Computed values

A neutral vacancy on the Se sublattice (V_Se) in CsCrSe₂ [R3̄m] (52-atom cell) was studied in DFT (PBEsol), where its net spin magnetization integrated over the cell equals 41 μ_B and its highest spin moment of any atom equals 3.283 μ_B.
Sb substituting for Se (site 2 of 4) in SiSe2 [P21/c] (1 in 16) was studied in rVV10, where its net spin magnetization integrated over the cell equals 1 μ_B and its highest spin moment of any atom equals 0.301 μ_B.
Within r²SCAN+rVV10, I at the Se position (I_Se) in GeSe₂ [I4̄2d] (1 in 32) is found to have a net spin magnetization integrated over the cell of 1 μ_B and a highest spin moment of any atom of 0.114 μ_B.
Within AK13, C at the O position (C_O) (next to 3 Al) in MgAl₂O₄ [Cmcm] (4.17% C) is found to have a net spin magnetization integrated over the cell of 1.996 μ_B and a highest spin moment of any atom of 0.808 μ_B.
Within DFT (PBEsol), a neutral vacancy on the Zn sublattice (V_Zn) in MnZnTi₂O₆ [R3] (40-atom cell) is found to have a net spin magnetization integrated over the cell of 18 μ_B and a highest spin moment of any atom of 3.940 μ_B.
A neutral As-on-Ga antisite defect (As_Ga) (site 2 of 5) in InGa₅As₄Sb₂ [P3m1] (36-atom cell) was studied in MS0 (remark: doubtful), where its net spin magnetization integrated over the cell equals 0.295 μ_B and its highest spin moment of any atom equals 0.054 μ_B.
Within r²SCAN+D3(BJ), a neutral Li-on-Zn antisite defect (Li_Zn) in LiZn₂GaO₄ [I4̄2m] (32-atom cell) (remark: doubtful) is found to have a net spin magnetization integrated over the cell of 0.498 μ_B and a highest spin moment of any atom of 0.063 μ_B.
Within MS0, a neutral vacancy on the Rb sublattice (V_Rb) in RbHS [Cmcm] (24-atom cell) is found to have a net spin magnetization integrated over the cell of 0.999 μ_B and a highest spin moment of any atom of 0.086 μ_B.